First-principles data

## (110)-oriented La3SiCl3 surface (I4132)
DFT (r2SCAN) results
adsorption energy of intact H2 (r²SCAN): -0.21 eV

## LaY2Pt9 (R-3m), (0001) surface
DFT (r2SCAN) results
adsorption energy of intact H2 (r²SCAN): -0.28 eV

## Zr3Al (Pm-3m), (100) surface
DFT (r2SCAN) results
adsorption energy of intact H2 (r²SCAN): -0.49 eV

## (110)-oriented CdMg2TeSe2 surface (Cmc21)
DFT (r2SCAN) results
adsorption energy of intact H2 (r²SCAN): -0.10 eV

## MnCoB3 (manganese cobalt boride) (Cmcm), (131) surface plane
DFT (r2SCAN) results
adsorption energy of intact H2 (r²SCAN): -0.39 eV

## Mg3ZnSe4 (magnesium zinc selenide) (Pmn21), (010) surface plane
DFT (r2SCAN) results
adsorption energy of intact H2 (r²SCAN): -0.15 eV